Calculated properties

Crystal & Symmetry & Case & Method & Remark & Surface energy [J/m²] \\
\hline
Hf2CoRhSb2 & I-42d & (001) surface, no spin & r²SCAN & may be polar & 1.95 \\
Mg₂AlTaN₄ & Pmn2₁ & (230) slab & r²SCAN & - & 1.56 \\